Simulation summary

[HSE06] Li3InAl2S6 (space group I-4), constrained to the Li3InAl2Se6 lattice: calculated min. direct gap = 3.820 eV
[evGW@r2SCAN] RbCdTlCl6 (space group P312), constrained to the CsCdTlCl6 lattice: calculated min. direct gap = 5.816 eV
[PBEsol] CsRb2AsF6 (space group R3), constrained to the CsRb2SbF6 lattice: calculated min. direct gap = 4.743 eV
[HSE06] scheelite-type hafnium germanate, uniaxial [100] strain of -1.2%: calculated min. direct gap = 6.357 eV
[r²SCAN] ordered CaSe0.5Te0.5 (space group R3m): calculated min. direct gap = 2.736 eV
[GW (G0W0@r2SCAN)] In3GaP2Sb2 (space group C2), ε_biax = +3% in the (100) plane: calculated min. direct gap = 0.469 eV
[HSE06+D3(BJ)] YLu2F3Br6 (space group C2/m), uniaxial [001] strain of -1%: calculated min. direct gap = 5.000 eV, E_strain = 0.313 meV atom⁻¹, uniaxial tensile stress (negative in compression) = -0.368 GPa
[HSE06] ordered SrSe0.5Te0.5 (space group P4/mmm): calculated min. direct gap = 2.704 eV
[GW (G0W0@HSE06)] NaHBrI (space group Pm): calculated min. direct gap = 6.157 eV
[HISS+SOC] MgHg4STe4 (space group I-4m2), under 4.5 GPa: calculated min. direct gap = 0.813 eV
[HSE06] Hf2N2Se (space group P63/mmc), constrained to the Hf2N2S lattice: calculated min. direct gap = 2.654 eV
[rVV10] ordered HfSe1.75S0.25 (space group Cm): calculated min. direct gap = 0.560 eV
[HSE06] FrKI2 (space group R-3m), ε_biax = -1.5% in the (0001) plane: calculated min. direct gap = 4.586 eV
[HSEsol] MgCd3SeTe3 (space group P3m1): calculated min. direct gap = 1.366 eV, hole effective mass (harmonic mean over directions) = 0.309 m0, GH = 14.43 GPa, VRH Young's modulus = 39.08 GPa, stiffness matrix element C11 = 65.00 GPa, stiffness matrix element C12 = 36.61 GPa
[sX-LDA] Sr2Mn2OTe2F2 (space group I4/mmm), -0.5% uniaxial strain along [110]: calculated min. direct gap = 2.757 eV, largest single-site spin moment (m_max) = 4.662 μB
[GLLB-SC] 2H-copper aluminum dioxide, ε = -4.5% along [1-100], all other strain components zero: calculated min. direct gap = 4.215 eV